Simulation summary

r2SCAN run on cubic CoPoV [F-43m] finished: formation energy = 0.26 eV/atom
r²SCAN+rVV10 run on monoclinic Cs2SnTe4Zr [P2/c] finished: formation energy = -1.01 eV/atom
r²SCAN+rVV10 run on tetragonal AsZr2 [P4/nmm] finished: formation energy = -1.01 eV/atom
r2SCAN run on hexagonal C2NRe4 [P63/mmc], no spin finished: formation energy = 0.17 eV/atom